First-principles data

| formula | symmetry | case | theory | remark | result |
|---|---|---|---|---|---|
| HfPtNiZn | I-4m2 | (100) surface, 5.9 Å film | r2SCAN | - | mean distance to the nearest neighbour 2.623 Å; distance between the film's outermost nuclei 4.266 Å; shortest distance between two atoms 2.520 Å |
| CuI₂O₆ | No. 11 | neutral Cu interstitial, supercell size: 36 atoms | HSE06+D3(BJ) | - | net spin moment of the cell 3 μB |
| Na₂AuCoO₄ | No. 38 | - | r2SCAN+rVV10 | not the ground state | volume 13.4 Å³ per atom |
| NbSnSe₄ | No. 12 | ultrathin sheet, 1 ML | optB88-vdW | - | formation energy -0.42 eV per atom |
| Sc7Si2Te2 | Imm2 | Br substituting for Te (7-fold site), 1 in 6 | HSE06 | - | density of states within about 0.4 eV of the Fermi level 0.601 states/eV per atom |
| CoRhF₆ (112̄0) | No. 148 | d_slab = 5.0 Å | HSE06 | - | electron affinity 6.73 eV |
| Ti₄SnC₂P | No. 187 | substitutional Sc impurity at the Ti site (site 2 of 2), 1 out of 16 | r2SCAN+SOC | doubtful: it includes the strain energy of another functional's geometry | substitution energy 0.20 eV |
| Zr₂N | No. 164 | - | r2SCAN | - | density of states within about 0.4 eV of the Fermi level 0.722 states/eV per atom; shear modulus (Hill average) 43.17 GPa; Young's modulus (Hill average) 118.4 GPa; elastic constant C11 300.8 GPa; elastic constant C12 51.53 GPa; elastic constant C13 92.36 GPa |
| ordered Ge₁.₅Si₃.₅C | No. 156 | neutral Ge monovacancy (next to 4 Si), 48-atom simulation cell, with respect to the elemental phases | PET-OMAD-S (machine-learned potential) | - | formation energy 1.39 eV |
| Sc2Ir5B2Si | P4/mbm | neutral Sc vacancy, 40-atom cell, from the pure elements | r2SCAN+SOC | doubtful: it includes the strain energy of another functional's geometry | formation energy 3.92 eV |
| pyrite PtN₂ | - | substitutional Na impurity at the Pt site, 1 out of 8 | N12-SX | doubtful: the moment doesn't fit the electron count, so bands are partly filled on this k-mesh | calculated widest gap near the Fermi level 0.558 eV; calculated gap between filled and empty levels 0.000 eV; net spin moment of the cell 1.5 μB; largest spin moment on one atom 0.117 μB |
| TaMoSi | P-62m | Sb substituting for Si (6-fold site), 1 in 9 | r2SCAN+SOC | doubtful: it includes the strain energy of another functional's geometry | substitution energy 3.24 eV |